harmonic transition-state theory on rev-vdW-DF2 predicts that the conversion of surface-bound CH3CH2OH to surface-bound CH3CH2O and one H adatom on Rh(111) with acac preadsorbed at an areal density of 1.9 nm⁻² (1.57 nm² cell, acac: acetylacetonate) (remark: this method missed its lab check on clean surfaces' barriers; the barrier may be too high, as the path starts above the reactants' lowest state) has a lg(k_fwd/s⁻¹) at 200 °C of 4.7, a lg(k_fwd/s⁻¹) at 300 °C of 6.2, a lg(k_fwd/s⁻¹) at 400 °C of 7.2 and a log10 of the reverse rate constant in s⁻¹ at 300 °C, per site at unit coverages of 6.3. harmonic transition-state theory on r2SCAN+rVV10//rev-vdW-DF2 predicts that *CHCF → *CCF + *H over Ir(100) (remark: the same calculation in rev-vdW-DF2 missed its lab check on barriers) has a lg(k_fwd/s⁻¹) at 200 °C of 2.1, a lg(k_fwd/s⁻¹) at 300 °C of 4.1, a lg(k_fwd/s⁻¹) at 400 °C of 5.5, a log10 of the reverse rate constant in s⁻¹ at 300 °C, per site at unit coverages of 6.2 and a log10 of the probability of reaction per surface impingement from the gas at 300 °C of 0.0.